Computed values

Compound  Case  Theory  Remark  Infrared intensity (per cell, field normal to the surface) [km/mol]
SiO2(101) (α-cristobalite, 4.9 single silanols/nm²)  band of the bend of OH bonded to Si (the higher in wavenumber of 2 such; one mode per cell) at the reacting site after the step Ge-O-H* + Hf(NMe2)4 → Ge-O-Hf(NMe2)3* + HNMe2 (earlier: GeCl4 binds at O-H and loses Cl as HCl, then H2O replaces the grafted group's Cl with OH, releasing HCl (three times)), computational cell 1.6 nm² in area  GGA-PBEsol  not checked against measurements; the product may have lower forms  160